Simulation summary

Within HSE06, oxygen interstitial near the heterointerface of an amorphous SiO2 film on amorphous InGaZnO4 (1.2 Å into the amorphous InGaZnO4 from interface 1, bonded to 1 In + 1 O at charge +2, bonded to 2 Ga + 1 In at charge -2) (remark: one site in one model; a metastable level; not converged with the cell's size; this method missed its lab check) is found to have a thermodynamic charge-state transition energy (-1/-2) measured from the valence band top of amorphous InGaZnO4 of 1.56 eV, a trap level (-1/-2) below E_C of a-InGaZnO4 of 1.06 eV, a thermodynamic charge-state transition energy (-1/-2) measured from the valence band top of amorphous SiO2 of 1.94 eV and a trap level (-1/-2) below E_C of a-SiO2 of 5.53 eV.
C_O + F near the interface of amorphous HfO2 on amorphous InGaZnO4 (6.1 Å into the amorphous InGaZnO4 from interface 1) was studied in TASK (remark: one site in one model; one charge is only metastable; includes a wider rearrangement of the stack; an unsure charge correction; the same calculation in HSE06 missed its lab check), where its thermodynamic charge-state transition energy (+5/+4) measured from the valence band top of amorphous InGaZnO4 equals 6.04 eV and its thermodynamic charge-state transition energy (+5/+3) measured from the valence band top of amorphous InGaZnO4 equals 3.13 eV.
O vacancy in the vicinity of the a-InGaZnO4/a-Al2O3 interface (0.4 Å into the amorphous Al2O3 from interface 2) was studied in TASK (remark: one site in one model; one charge is only metastable; the defect moves or rebonds away from this site; includes a wider rearrangement of the stack; an unsure charge correction; a lower structure may be missing; the same calculation in HSE06 missed its lab check), where its thermodynamic charge-state transition energy (+2/0) measured from the valence band top of amorphous InGaZnO4 equals 3.10 eV.